compound, method, result
P-4m2 CdZnTe2(001) [zincblende (100)] on Fm-3m CsH(100), r²SCAN+rVV10, work of separation 0.710 J/m²; shortest interatomic distance across the interface 1.66 angstrom; interfacial dipole 2.69 eV
BeSe(110) (F-43m) grown on BaSnO3(110) (Pm-3m), r²SCAN+rVV10, work of separation 1.26 J/m²; shortest interatomic distance across the interface 1.51 angstrom; interfacial dipole 0.775 eV
Sc2Se3(001) (Fddd) grown on Cu2GeS3(010) (Cc), r²SCAN+rVV10, work of separation 1.13 J/m²; shortest interatomic distance across the interface 2.41 angstrom; interfacial dipole -0.612 eV
TiIr3(100) (Pm-3m) grown on GaSb(100) (F-43m), r²SCAN+rVV10, shortest interatomic distance across the interface 2.49 angstrom; interfacial dipole 0.724 eV
Fm-3m Co2MnSn(110) on Fddd Sc2Te3(001), r²SCAN+rVV10, shortest interatomic distance across the interface 2.53 angstrom; interfacial dipole 0.0780 eV
PtTe2 on GaGeTe, r²SCAN+rVV10 with HSE06 band edges, Ec(PtTe2) - Ec(GaGeTe) -0.106 eV
Ag2O3(010) (Fdd2) grown on Cu2ZnSnS4(001) (I-4), r²SCAN+rVV10, work of separation 2.16 J/m²; shortest interatomic distance across the interface 1.59 angstrom; interfacial dipole 2.00 eV
Ga(010) on TiN(001) (rock salt type), r²SCAN+rVV10, work of separation 1.20 J/m²; W_adh (upper limit 2 × metal surface energy) 1.20 J/m²; Young–Dupré contact angle 95.1 deg; interlayer distance at the interface 2.66 angstrom